First-principles data

Ag2HgSiSeTe3 in Cm
functional: HSE06 hybrid DFT
mean distance between the Se site and its first-shell neighbors: 2.257 Å

YNbSe4 in C2/c
functional: r2SCAN meta-GGA
mean distance between the Se site and its first-shell neighbors: 2.539 Å